With HSE06, we obtain for BiAlSn<sub>6</sub>O<sub>16</sub> [P2] a theoretical bandgap of 2.45 eV.
Calculations on Sn<sub>2</sub>Mo<sub>3</sub>O<sub>8</sub> [R3m] with r2SCAN yield a theoretical bandgap of 1.31 eV.
Calculations on Ta<sub>3</sub>Ru [P4/mmm] with r2SCAN yield a shear modulus G of 103 GPa and a Young's modulus of elasticity of 271 GPa.
With G0W0 with the Bethe-Salpeter equation (from r2SCAN), we obtain for Sr2Si3O8 [P21] (remark: estimated for the indirect exciton, with the direct one at 7.01 eV) a theoretical optical bandgap at the G0W0/BSE level of 6.85 eV.
Calculations on Ir<sub>10</sub>Cu<sub>2</sub>Au<sub>16</sub>Be<sub>12</sub>Cd<sub>2</sub>Al<sub>3</sub> [Cm] with r2SCAN yield a shear modulus G of 60 GPa and a Young's modulus of elasticity of 161 GPa.
Calculations on In8Al4SbAs11 [P1] with r2SCAN+rVV10 yield an atomic volume of 26.6 Å³ per atom.
With r2SCAN, we obtain for PbSnGe<sub>2</sub>Se<sub>4</sub> [Pm] a theoretical bandgap of 1.02 eV.
Calculations on Li<sub>24</sub>CuZn<sub>7</sub>P<sub>4</sub>(20-21) surface [P3m1] with r2SCAN yield a surface energy σ of 0.69 J/m2.
With r2SCAN, we obtain for Ca2Y2Se5 [P-3m1] an electronic part of the relative permittivity at the r²SCAN level of 5.73.
Calculations on an interstitial H atom in ErNiIn [P-62m] with r2SCAN (remark: 4f moments left out) yield an E<sub>b</sub> of one added H atom of 0.82 eV, a relaxation volume Ω<sub>rel</sub> of an interstitial hydrogen atom of 2.1 Å3 and a change in total magnetic moment of the cell on adding one H atom of 0.00 Bohr magnetons.
Calculations on K16N16O16ClF31 [P1] with r2SCANh yield a magnetic moment of 0.00 μB per atom.
With HSEsol, we obtain for AgCd<sub>2</sub>InSe<sub>4</sub> [I-42m] a magnetic moment of 0.00 μB per atom.